When rhombohedral Cu1 O6 Sn2 Zn1 (R3) is calculated with r2SCAN+SOC, the N(E) within ~0.4 eV of E_F is 0.260 states/eV per atom, the maximum site-projected spin moment is 0.669 μB and the largest orbital moment magnitude on any atom is 0.078 μB.
When the point defect Si_Ga (site 2 of 3) in orthorhombic Ca2 Ga4 Pd3 Pt1 (C222) (1 in every 12 substituted) is calculated with GAM (remark: doubtful: it includes the strain energy of another functional's geometry), the ΔE_sub is 0.18 eV.
When the hexagonal Au1 La1 Sn1 (11-20) surface (P6_3mc) (4.8-Å-thick slab) is calculated with HSE03, the computed energy gap is 0.18 eV.
We ran r2SCAN meta-GGA on Nb3MoN4 (Amm2) and found that its N(E) within ~0.4 eV of E_F is 0.290 states/eV per atom.
We ran HSE12s on the orthorhombic Au1 Ca1 Sr2 (010) surface (Pnma) (15.5-Å-thick slab) and found that its computed energy gap is 0.00 eV.
When the point defect Ge_B (site 2 of 2) in monoclinic B3 Ca4 Lu1 O10 (Cm) (1 in every 6 substituted) is calculated with r2SCAN+D3(BJ)-ATM, the ΔE_sub is 5.03 eV.
When the tetragonal Ni1 Ru4 Y5 (110) surface (P4/mmm) (9.5-Å-thick slab) is calculated with HSE06 hybrid DFT (remark: doubtful), the N(E) within ~0.2 eV of E_F is 0.618 states/eV per atom.
When the point defect v_Y^0 (14-fold site) in hexagonal Ni1 Sn2 Y6 (P-62m) (27 atoms/cell) is calculated with HSE06 hybrid DFT, the N(E) within ~0.4 eV of E_F is 0.813 states/eV per atom.
When the tetragonal Hf4 N4 V1 (100) surface (I4/m) (13.8-Å-thick slab) is calculated with BEEF-vdW (remark: doubtful: it includes the strain energy of another functional's geometry), the surface energy γ is 2.02 J m-2.
When the orthorhombic Ca3 Zn1 (010) surface (Pnma) (14.9-Å-thick slab) is calculated with OFR2 (remark: doubtful: it includes the strain energy of another functional's geometry), the surface energy γ is 0.56 J m-2.
When Ca2PbBr6 (P-31m) is calculated with r2SCAN meta-GGA, the computed energy gap is 4.09 eV.
When the point defect Va_V^0 (site 1 of 3) in trigonal C2 In2 Ti1 V3 (P3m1) (32 atoms/cell) is calculated with r2SCAN meta-GGA, the mean radial displacement of the defect's first coordination shell (positive outward) is 0.037 Å and the largest atomic shift in the host crystal is 0.099 Å.